First-principles data

- the reaction MoBr4* → MoBr3* + Br* on Mo(110) precovered with 8.0 N per nm², 1.12 nm² cell: harmonic transition-state theory on rev-vdW-DF2 (remark: this method missed its lab check on clean surfaces' barriers; an adsorbed state may be short-lived; the saddle has no imaginary mode on a rigid slab; the layer rearranges into a higher form than its reference, and a lower one may exist) log10 of the backward rate constant in s⁻¹ (300 °C, per site at unit coverages) 6.2